We ran hybrid DFT (HSE06) on the Sc-Cu-Sn compound ScCu₄Sn (space group F-43m) (r2SCAN structure) (remark: the lattice has imaginary phonons at 295 K in one or more functionals) and found that its ballistic conductance per area (across the (001) plane) is 0.588 ×10¹⁵ S/m², its ballistic conductance per area (across the (110) plane) is 0.607 ×10¹⁵ S/m² and its ballistic conductance per area (across the (111) plane) is 0.616 ×10¹⁵ S/m². When the reaction CH3CH2C(O)CHCHCCH* + O* → CH3CHC(O)CHCHCCH* + OH* on Mo(110) is calculated with rev-vdW-DF2 (remark: this method missed its lab check; the barrier may be too low, as DFT didn't follow the whole path), the activation barrier from the separately adsorbed reactants is 1.61 eV. When an O atom (in C12H27HfO3; bonded to C and Hf) of the adsorbed product of the step O-H* + Hf(OtBu)4 → O-Hf(OtBu)3* + tBuOH on hydroxylated monoclinic HfO2(-111), with 2.3 terminal OH and 2.3 bridging OH per nm² (coverage 0.76 per nm²) is calculated with PBEsol ΔSCF on r²SCAN+rVV10 geometries (remark: not checked against measurements; the product may have lower forms), the core-level O 1s binding-energy shift (relative to O bonded to C and Hf in gaseous Hf(OtBu)4) is -0.06 eV. We ran DFT (r2SCAN) on an O atom (bonded to 2 In and 1 Ga; 3.40 Å from the defect) at an O vacancy holding one H (charge +1; as H on metal; the missing O was bonded to 1 In, 1 Ga and 1 Zn; nearest metals Ga at 1.8 Å, Zn at 2.1 Å, In at 2.4 Å, Zn at 3.0 Å and Ga at 3.5 Å) in amorphous InGaZnO₄ (remark: not checked against measurements; a learned potential made the glass; includes a lasting rearrangement of the glass; without the cell's charged background, about 0.2 eV higher per unit of positive charge; with the core hole its sign may differ) and found that its initial-state O 1s binding-energy shift (relative to its element's mean in the defect-free film) is 0.45 eV and its initial-state O 1s binding-energy shift (relative to the same atom without the defect) is 0.20 eV.